[r2SCAN] amorphous indium gallium zinc oxide with an atomic ratio of In:Ga:Zn = 3:2:1, O atom (bonded to 3 In and 1 Ga; 2.50 Å from the defect) at an O vacancy holding one H (charge -1; as H on metal; the missing O was bonded to 2 In and 1 Ga; nearest metals Ga at 1.9 Å, In at 2.3 Å, In at 2.3 Å, In at 3.3 Å and In at 3.5 Å) (remark: such values missed their lab check; a learned potential made the glass; it may ionize in a larger cell; metals trap two of the electrons, and in HSE06 such forms are almost never as stable as charge +1): oxygen-17 quadrupolar coupling C_Q = 3.32 MHz, EFG asymmetry parameter η = 0.06
[HSE06 on r²SCAN geometries] amorphous In-Zn oxide (In:Zn = 1:2), O atom (bonded to 1 In and 3 Zn; 3.70 Å from the defect) at interstitial H (charge -1; as a hydroxyl; nearest metals Zn at 2.5 Å, Zn at 2.7 Å, In at 2.8 Å, Zn at 2.8 Å and In at 3.1 Å) (remark: such values missed their lab check; a learned potential made the glass; it may ionize in a larger cell; metals trap two of the electrons, and in HSE06 such forms are almost never as stable as charge +1; includes a lasting rearrangement of the glass; the sign means little, as η is near 1): oxygen-17 quadrupolar coupling C_Q = -2.94 MHz